Formula, Symmetry, System, Method, Remark, Result
ZrTiSn2S8, -, sheet, MACE-MPA-0 (machine-learned potential), -, energy of mixing from ZrSnS4 and TiSnS4 as such sheets 1.733 meV/atom
HfSc2BaO6, #26, -, MACE-MPA-0 (machine-learned potential), -, bulk modulus 146 GPa
HfSeTe, #156, "neutral vacancy on the Se sublattice (V_Se), 27-atom supercell, referenced to the pure elements", PET-OMat-S (machine-learned potential), doubtful: it includes the strain energy of another functional's geometry, formation energy 3.28 eV
hafnia, #164, "two-dimensional structure, 1L", DFT-LDA, -, ionization potential 8.23 eV
NaLiMn2S4, Pmm2, "As substituting for S (site 1 of 4), 25% As", r2SCAN meta-GGA, not the ground state, density of states within about 0.4 eV of the Fermi level 0.222 states/eV per atom; spin polarisation near the Fermi level 82.14 %; net spin moment of the cell 7.061 μB; largest spin moment on one atom 3.823 μB
TaGeSi(0001) slab, #153, 11.2 Å thin film, GGA-PBE, -, work function 4.27 eV
Mo2ZrHfSi2, #26, "neutral vacancy on the Hf sublattice (V_Hf), 24-atom supercell, referenced to the pure elements", GGA-PBEsol, -, formation energy 4.19 eV
Hf2ZrSe3Te3, P3m1, "neutral Te vacancy (site 3 of 3), 36-atom cell, from the pure elements", DFT-LDA, doubtful: it includes the strain energy of another functional's geometry, formation energy 3.47 eV
MnP-type ruthenium arsenide(001) slab, -, 9.5 Å thin film, r2SCAN meta-GGA, -, density of states within about 0.2 eV of the Fermi level 0.662 states/eV per atom
Mg3Lu, Pm-3m, "(111) surface, 5.2 Å film", GGA-PBE, doubtful: it includes the strain energy of another functional's geometry, surface energy 0.81 J/m²
GeSiO4(100) slab, #65, 6.1 Å thin film, r2SCAN meta-GGA, -, ionization potential 8.58 eV
Sn8AuPd, #5, "Bi incorporated on the Sn sublattice (Bi_Sn) (site 2 of 2), 1 in every 24 substituted", GGA-PBEsol, -, lattice constant a 6.539 Å; lattice constant b 11.51 Å; lattice constant c 6.477 Å; mean distance from the doped site to its 4 nearest neighbours 3.017 Å; change in volume per atom 0.629 %
BN, -, "C substituting for N in a sheet, 1 in 16", GGA-PBEsol, -, net spin moment of the cell 1 μB; largest spin moment on one atom 0.276 μB
cupric oxide, #186, -, DFT-LDA, -, lattice constant a 3.039 Å; lattice constant c 5.304 Å
BiSbSeTe2, #160, "As incorporated on the Se sublattice (As_Se), 1 in every 7 substituted", rSCAN, doubtful: it includes the strain energy of another functional's geometry, substitution energy 1.30 eV
SnPbTe2(110) slab, #123, 12.7 Å thin film, HSE06 hybrid DFT, -, calculated band gap 1.10 eV
kyawthuite (bismuth antimonate), -, "neutral antisite Bi on the Sb sublattice (Bi_Sb), 36-atom host supercell", r2SCAN meta-GGA, -, mean outward shift of the defect site's first shell of neighbours 0.103 Å; largest shift of a host atom 0.134 Å
GeSi9, #8, "neutral vacancy on the Si sublattice (V_Si) (site 9 of 9), silicon-rich, 30 atoms/cell", GGA-PBEsol, -, formation energy 3.42 eV
Ta2WNb2MoC3N3, Cm, -, GGA-PBEsol, -, density of states within about 0.4 eV of the Fermi level 0.297 states/eV per atom; energy of mixing from Ta2WNb3C3N3 and Ta2WMo3C3N3 in the P31m structure -15.83 meV/atom
NbVS4, #6, "two-dimensional structure, 1L", PBE+D3(BJ), -, formation energy -0.96 eV per atom
SnTiS4, -, two-dimensional structure, r2SCAN meta-GGA, -, lattice constant a 3.545 Å; lattice constant b 6.255 Å; mean distance to the nearest neighbour 2.476 Å; height between the outermost atoms 2.876 Å; mean distance from Ti to its 6 nearest neighbours 2.462 Å
ThGeTe, I4/mmm, "(100) surface, 4.2 Å film", r²SCAN+SOC, "doubtful: the cells may differ in a second way, such as a distortion that only some of them made, so their differences needn't come from the stated change", work function 4.89 eV
ZrMoS4, Pmma, -, PBE+D3(BJ), -, volume 19.1 Å³ per atom
MnKCsH6, #216, -, GGA-PBEsol, -, lattice constant a 8.519 Å